Crystal; Space group; Theory; Result
Li2CoAlO4 (lithium cobalt aluminum oxide); #12; r2SCAN+U; "average Bader charge of Li 0.90 e; average Bader charge of Co 1.46 e; average Bader charge of Al 2.58 e; average Bader charge of O -1.46 e"
InRuSbO6; #102; r²SCAN; "average Bader charge of In 2.04 e; average Bader charge of Ru 1.95 e; average Bader charge of Sb 3.03 e; average Bader charge of O -1.17 e"